formula & system & functional & N–N distance at the transition state (breaking bond) [Å] & ν$_{imag}$ of the transition state (magnitude, slab frozen) [cm^-1] & net Bader charge of the adsorbate at the transition state [e] & ZPE correction to E$_a$,fwd [eV] \\
\hline
N$_2$H$_4$* dissociation to 2 NH$_2$* on Ru(0001) pre-covered with 11.8 F atoms/nm² & 1.02 nm² cell & rev-vdW-DF2 & 3.14 & 102 & 0.02 & -0.19 \\